Calculated properties

At the harmonic transition-state theory on r²SCAN+rVV10//rev-vdW-DF2 level, the Si3H8* → SiH3SiH2SiH2* + H* step on a NiSi(111) slab with Ni/Si termination and 0.6 iPr-dad per nm² already adsorbed (1.54 nm² cell, iPr-dad: 1,4-diisopropyl-1,4-diazabutadiene) (remark: the same calculation in rev-vdW-DF2 missed its lab check on clean surfaces' barriers; getting through the layer probably has a higher barrier; no saddle, as the path falls straight to the products) shows a log10 of the backward rate constant in s⁻¹ (300 °C, per site at unit coverages) of 1.0 and a log10 of the reaction probability per collision from the gas (300 °C, if the layer doesn't block it) of 0.0. At the r²SCAN on HSE06 geometries level, Cu incorporated on the B sublattice in c-boron nitride (charge 0, spin 1, about C2v symmetry, nucleus: N with 3 B at 1.53 to 1.54 Å and 1 Cu at 1.82 Å, 1.82 Å from the atom with the most spin, mean of 2 alike) (remark: in a test radical the isotropic part was over 25% off the all-electron value) shows an isotropic ¹⁴N hyperfine coupling a of 13.5 MHz and an axial ¹⁴N hyperfine coupling b (A∥ = a + 2b) of 8.66 MHz. According to r²SCAN with half a core hole, an O atom (neighbours Zn at 1.94 Å (which has 3 O), Zn at 1.97 Å (3 O), Zn at 2.01 Å (4 O), Zn at 2.06 Å (4 O); 3.24 Å from the defect) at an O vacancy (charge 0; the missing O was bonded to 2 In and 2 Zn; nearest metals In at 1.3 Å, Zn at 2.1 Å, In at 2.4 Å, Zn at 3.1 Å and Zn at 3.1 Å) in amorphous mixed oxide of indium, gallium and zinc in the atomic proportions 2:1:3 (broadening of 1 eV, energy axis shifted so the ZnO peak matches experiment) (remark: such values missed their lab check; a learned potential made the glass) has an onset of the O K-edge absorption (where the cross-section reaches 0.25 Mb) of 531.76 eV, a centroid of the O K-edge absorption (over 528 to 548 eV) of 538.58 eV, a peak energy of the O K-edge absorption (1st of 4 peaks) of 535.2 eV, a peak energy of the O K-edge absorption (2nd of 4 peaks) of 537.0 eV, a peak energy of the O K-edge absorption (3rd of 4 peaks) of 539.2 eV and a peak energy of the O K-edge absorption (4th of 4 peaks) of 541.6 eV. According to RPBE, a lone antimony adatom on otherwise adsorbate-free β-Mo2N(001) (remark: the same calculation in r2SCAN+rVV10 missed its lab check on barriers) has a hopping diffusion barrier in the easiest direction of 1.643 eV. At the RPBE level, Cl diffusion along the Σ5 (001) twist grain boundary in bcc Mo (remark: the same calculation in r2SCAN missed its lab check) shows an activation energy including any defect formation (along [310]) of 1.30 eV, an activation energy including any defect formation (along [-130]) of 1.30 eV, an activation energy in the easiest direction minus the bulk's of -1.70 eV and an activation energy in the easiest direction minus the bulk's, plus the segregation energy of -3.49 eV. According to binary-encounter-Bethe (BEB) theory on Hartree-Fock orbitals with an ωB97M-V threshold, gaseous WCl5(NHtBu) (name: (tert-butylamido)pentachlorotungsten) (remark: not checked against measurements) has a peak total electron-impact ionization cross section of 30.6 Å² and an electron energy at the peak of the ionization cross section of 75 eV. According to HSE06 hybrid DFT, a pair made of Hf-site Sc and Hf-site Ti (ScHf–TiHf) in monoclinic hafnia [No. 14] (charge 0, spin 1/2, about C1 symmetry, nucleus: O with 3 Hf at 2.05 to 2.20 Å, 2.6 Å from the atom with the most spin) (remark: a lower, rearranged state exists) has an isotropic ¹⁷O hyperfine coupling a of -17.4 MHz, an axial ¹⁷O hyperfine coupling b (A∥ = a + 2b) of -15.1 MHz, a quadrupole coupling eQVzz/h of ¹⁷O of -1.95 MHz, a field-gradient asymmetry η of 0.83, a net spin on the atom (in its Voronoi cell) of 0.087 electrons and a net s spin on the atom (in its PAW sphere) of 0.003 electrons. According to DD-r²SCAN, a pair made of Si-site Ga and Si-site Sn (GaSi–SnSi) in quartz (silica) [No. 154] (charge-state-specific ground-state geometry) (remark: the pair may not be bound; not checked against measurements) has a relaxation volume (charge -1, Fermi level at the valence band top) of 24.0 Å³, a relaxation volume (charge -1, Fermi level at the conduction band bottom) of 3.3 Å³, a slope of the formation energy with tensile biaxial strain in the (001) plane (charge -1, Fermi level at the valence band top) of -113 meV/%, a slope of the formation energy with tensile strain under uniaxial stress along [100] (charge -1, Fermi level at the valence band top, minimum over orientations) of -79 meV/% and a slope of the formation energy with tensile strain under uniaxial stress along [100] (charge -1, Fermi level at the valence band top, maximum over orientations) of -18 meV/%. According to harmonic transition-state theory on optB88-vdW//rev-vdW-DF2, Cl elimination from adsorbed SiCl4 to adsorbed SiCl3 on Si-terminated TaSi2(10-12) already carrying 7.9 Cl/nm² (1.53 nm² surface supercell) (remark: the same calculation in rev-vdW-DF2 missed its lab check on clean surfaces' barriers; the layer has a lower arrangement that the search missed; the barrier may be too high, as the path starts above the reactants' lowest state; the surface itself rearranges; counts from the reactant's rearranged layer; the top may be too high, as its layer is in a higher form than the reactant's; may include a further rebuilding of the surface; DFT didn't follow the whole path; may be too fast, as any rise to the separated fragments isn't counted) has a log10 of the reaction probability per collision from the gas (300 °C, if the layer doesn't block it) of -19.0. According to HSE06 hybrid DFT, Al on Si's site next to B on C's site in 3C-SiC [F-43m] (in its lowest form at each charge) (remark: not checked against measurements) has a relaxation volume (charge -1, Fermi level at the valence band top) of 8.5 Å³, a relaxation volume (charge -1, Fermi level at the conduction band bottom) of 8.9 Å³, a slope of the formation energy with tensile biaxial strain in the (001) plane (charge -1, Fermi level at the valence band top) of -163 meV/%, a slope of the formation energy with tensile strain under uniaxial stress along [110] (charge -1, Fermi level at the valence band top, minimum over orientations) of -114 meV/% and a slope of the formation energy with tensile strain under uniaxial stress along [110] (charge -1, Fermi level at the valence band top, maximum over orientations) of -58 meV/%. At the rev-vdW-DF2 on r²SCAN+rVV10 geometries level, the reaction P=O + HCl → P(Cl)-OH of one molecule with one P=O bond in phosphosilicate glass with one P to eight Si (modelled as Si32P4O74) (at the bond with the lowest transition state found) (remark: barely checked against measurements; the glass is a bond-switching model; probably about 0.2 eV too low, to judge by coupled cluster on molecules) shows an activation barrier (from the molecule's lowest state beside the bond) of 0.94 eV. At the harmonic transition-state theory on r²SCAN+rVV10//rev-vdW-DF2 level, the H2O2* → OOH* + H* step on iridium(111) carrying 2.5 preadsorbed N,N'-dimethylacetamidinate (Me-amd) ligands per nm² (1.61 nm² cell, Me-amd: N,N'-dimethylacetamidinate) (remark: the same calculation in rev-vdW-DF2 missed its lab check on clean surfaces' barriers; an adsorbed state may be short-lived) shows a log10 of the backward rate constant in s⁻¹ (300 °C, per site at unit coverages) of 7.7. According to LAK on r²SCAN geometries, a Ga atom (bonded to 5 O; 3.13 Å from the defect) at an O vacancy (charge +2; the missing O was bonded to 3 Ga; nearest metals Ga at 1.9 Å, Ga at 1.9 Å, Ga at 2.0 Å, Ga at 3.1 Å and Ga at 3.2 Å) in Ga2O3 in the amorphous phase (remark: such values missed their lab check; a learned potential made the glass; the sign means little, as η is near 1) has a quadrupole coupling C_Q of ⁷¹Ga of -8.3 MHz. At the r2SCAN meta-GGA level, a Ga atom (neighbours O at 1.82, 1.88 and 1.91 Å; nearest metal Zn at 2.89 Å; 4.85 Å from the defect) with the most spin in its sphere at an O vacancy (charge +1; the missing O was bonded to 2 Ga and 1 Zn; nearest metals Ga at 1.9 Å, Zn at 2.3 Å, Ga at 2.4 Å, Zn at 3.1 Å and Ga at 3.5 Å) in amorphous In-Ga-Zn oxide (In:Ga:Zn = 1:1:2) (remark: not checked against measurements; a learned potential made the glass; this method's Ga and In couplings were 30 to 70% too small in two measured radicals; the isotropic part lacks core polarization; this form is never the stable one in HSE06) shows an isotropic ⁶⁹Ga hyperfine coupling of 1947 MHz, a principal ⁶⁹Ga hyperfine value (smallest in size) of 1886 MHz, a principal ⁶⁹Ga hyperfine value (middle in size) of 1888 MHz and a principal ⁶⁹Ga hyperfine value (largest in size) of 2068 MHz. At the r²SCAN+rVV10 level, the band of the umbrella of CH3 bonded to N (2 modes per cell) at the reacting site after the step SiMe3* → SiMe2* + Me* (earlier: SiMe3(NMe2) dissociates at its bond to NMe2) on bare Al(111) surface (1.1 nm² supercell) (remark: not checked against measurements; the product may have lower forms) shows an infrared intensity (per cell, field normal to the surface) of 0.0 km/mol. According to harmonic transition-state theory on r²SCAN+rVV10//rev-vdW-DF2, CH3C* → CH2C* + H* on Co/Si-terminated CoSi2(110) (remark: the same calculation in rev-vdW-DF2 missed its lab check on barriers) has a log10 of the forward rate constant in s⁻¹ (200 °C) of 2.7, a log10 of the forward rate constant in s⁻¹ (300 °C) of 4.4, a log10 of the forward rate constant in s⁻¹ (400 °C) of 5.5 and a log10 of the backward rate constant in s⁻¹ (300 °C, per site at unit coverages) of 10.2. According to PBEsol + defect scattering theory, a pair made of the N interstitial and an Al vacancy (N_{i}–V_{Al}) in ReAl6 [No. 63] (vacancy on the 8f Al site, in another hole beside the vacant site) (remark: not checked against measurements; only the initial slope, as a whole at.% may add far less) has a residual resistivity in the dilute limit (averaged over directions) of 97.8 μΩ cm per at.%. According to one-shot HSE06 on r²SCAN+rVV10 orbitals and geometries, a freestanding (211)-oriented antipolar Pbca Hf0.5Zr0.5O2 thin film with a thickness of 5 cation layers (indexed on a 10.0 × 5.2 × 5.1 Å cell, Hf and Zr in alternate planes, in-plane lattice relaxed, with areas as cut, bare) (remark: this method missed its lab check; the k-mesh can miss a band edge) has an ionisation energy (from the bulk band edge, face with the higher vacuum level) of 8.28 eV and an ionisation energy (from the bulk band edge, face with the lower vacuum level) of 8.22 eV. At the DFT (PBEsol) level, wurtzite ZnO co-doped with Na (25% of cation sites) and Al (25% of cation sites) (no applied stress, one SQS realization with cell contents Zn24Na12Al12O48) (remark: the same calculation in r2SCAN+rVV10 missed its lab check) shows an optical permittivity perpendicular to c of 3.87 and an optical permittivity along c of 3.93. According to HSE06 hybrid DFT, a Si dangling bond (backed by two Si and one Ge, a model of the Pb1 centre) with added Cl near the interface of SiO2 on pseudomorphic Si0.75Ge0.25(001) with the in-plane lattice constant of Si (1.0 Å from interface 1 on the Si0.75Ge0.25 side) (remark: one site in one model; the site was built around H, so may be tight; a lower structure may be missing; its depth differs with its charge; not checked against measurements) has a passivation reaction energy (negative if exothermic) exchanging atoms with Cl2 molecules (Fermi level at mid-gap of Si0.75Ge0.25) of -1.75 eV and a passivation reaction energy (negative if exothermic) from HCl, releasing 1/2 H2 (Fermi level at mid-gap of Si0.75Ge0.25) of -0.77 eV. According to r²SCAN+rVV10, a C atom (bonded to 2 H and 2 C; one of 2 alike) of intact adsorbed BuPO3H2 on pristine Cu(111) (at a coverage of 0.67/nm²) has a bond length C-H of 1.10 Å, a bond length C-C of 1.52 Å and a height above the adsorbate-free surface's top heavy atom of 3.5 Å. According to ωB97M-V/SMD//B3LYP-D4 with no outer waters and a literature proton hydration energy, the acid ionization [Ca(C6H6O7)(H2O)5](aq) ⇌ H⁺(aq) + [Ca(C6H5O7)(H2O)5]⁻(aq) (ligand, in any protonation state: citrate) (remark: this method missed its lab check; the method's mean absolute error on like measurements is 4.1 log units) has a pKa at 25 °C of 5.4 and a standard Gibbs energy of reaction at 25 °C of 30.7 kJ/mol. According to DD-r²SCAN, a pair made of a native O interstitial and a native O interstitial (O_{i}–O_{i}) in IGZO [No. 10] (ordered cation arrangement, net magnetization 0 μB (q = 0), 1 μB (q = -1), local-minimum rather than ground-state structure for q = 0) (remark: a lower electronic state was found; it has rearranged away from the named sites; one charge is never the lowest (negative U); the pair isn't bound at some charges; one vibration describes it poorly; such values missed their lab check) has a Huang Rhys factor (charge 0, from the geometry of charge -1) of 76, an effective phonon energy (charge 0, along the 0/-1 configuration coordinate) of 36 meV and an effective phonon energy (charge -1, along the 0/-1 configuration coordinate) of 37 meV. At the DFT-LDA level, cation-codoped polar orthorhombic ZrO2 containing Sc (6.25% of cation sites) and V (6.25% of cation sites) (unstressed, a single quasi-random Zr28Sc2V2O64 supercell, uniform P reversal in which polar and spacer layers trade places) (remark: the same calculation in r2SCAN+rVV10 missed its lab check; real films switch at far lower fields) shows an intrinsic coercive field from the path's steepest slope (forward) of 7.2 MV/cm and an intrinsic coercive field from the path's steepest slope (backward) of 7.2 MV/cm. According to LAK on r²SCAN geometries, an O atom (bonded to 3 Ga; 3.79 Å from the defect) at an O vacancy (charge 0; the missing O was bonded to 1 Ga and 2 Zn; nearest metals Ga at 1.5 Å, Zn at 1.8 Å, Zn at 2.1 Å, Ga at 2.8 Å and Ga at 3.3 Å) in amorphous Ga-Zn oxide (Ga:Zn = 1:1) (remark: such values missed their lab check; a learned potential made the glass; the sign means little, as η is near 1) has a quadrupole coupling C_Q of ¹⁷O of -3.76 MHz. According to optB88-vdW//rev-vdW-DF2, Al(C2H5)3Cl adsorbed on Al/Ru-terminated RuAl(110) (remark: the same calculation in rev-vdW-DF2 missed its lab check; a bond is so stretched that an adsorbate may be little more than its pieces; some starts fell apart, so it may be short-lived) has a formation energy (against Al(s), CH4(g), HCl(g) and H2(g)) of 1.29 eV. According to BEEF-vdW on rev-vdW-DF2 geometries, an ordered monolayer of the amine C12H27N (R-NH2 → RNH2*, R = dodecyl) on clean alpha-Al2O3 (1-102) (packing density 2.74 molecules/nm², 2 per supercell) (remark: this kind of calculation missed its lab check; such changes were mostly too negative) has a change in work function on coating (the step in the vacuum level, with no band bending) of -2.03 eV. According to PBEsol on HSE06 geometries, N on O's site next to N on O's site in monoclinic ZrO2 [P21/c] (charge -1, spin 1/2, on the O site with 4 Zr at a mean 2.21 Å and the O site with 4 Zr at a mean 2.21 Å, about Ci symmetry, nucleus: O with 3 Zr at 2.05 to 2.17 Å, 3.01 Å from the atom with the most spin, mean of 2 alike) (remark: this charge is never the stable one) has an isotropic ¹⁷O hyperfine coupling a of -1.28 MHz, an axial ¹⁷O hyperfine coupling b (A∥ = a + 2b) of -2.18 MHz, a quadrupole coupling eQVzz/h of ¹⁷O of -0.51 MHz and a net spin on the atom (in its Voronoi cell) of 0.015 electrons. At the HSE06 hybrid DFT level, Tc on Ge's site in rutile GeO2 [P42/mnm] (charge 0, spin 3/2, about D2h symmetry, nucleus: O with 3 Ge at 1.88 to 1.91 Å, 3.93 Å from the atom with the most spin, mean of 8 alike) shows an isotropic ¹⁷O hyperfine coupling a of -0.66 MHz, an axial ¹⁷O hyperfine coupling b (A∥ = a + 2b) of -0.26 MHz, a quadrupole coupling eQVzz/h of ¹⁷O of 8.00 MHz, a field-gradient asymmetry η of 0.08, a net spin on the atom (in its Voronoi cell) of 0.002 electrons and a net p spin on the atom (in its PAW sphere) of 0.002 electrons. At the r2SCAN meta-GGA level, InAlP2:Si (P-4m2, [Si] = 6.8×10²⁰ cm⁻³, 6.25% of Al sites) (ordered alloy, neutral dopants in a periodic supercell, undoped r2SCAN lattice parameters, without SOC) (remark: not checked against measurements; the sampled k-points may miss some valleys) shows a Fermi level above the conduction band edge of 0.215 eV. At the r2SCAN meta-GGA level, vacancy-mediated Pt diffusion in rhodium silicide [No. 62] (substitutional on the Si site, paired with a Si vacancy, b < a < c setting) (remark: not checked against measurements) shows a solute-vacancy binding energy (positive if they attract) of 0.52 eV. At the r²SCAN on r²SCAN+rVV10 geometries level, the reaction Si-H + CH3OH → Si-OCH3 + H2 of one molecule with one Si-H bond in hydrogenated amorphous silicon, with 10% H (modelled as H12Si108) (at one 1.5 Å bond picked for a low transition state, with the attacked Si bonded to H at 1.50, Si at 2.35, Si at 2.45 and Si at 2.49 Å, and the leaving H to 1 Si) (remark: the same calculation in r2SCAN+rVV10 missed its lab check on reaction energies; a learned potential made the glass; some cells of the glass have a lower form; counted from a lower form of the glass) shows a reaction energy (from the free gas and the empty glass, with the by-product removed to the gas, negative if favourable) of -0.49 eV.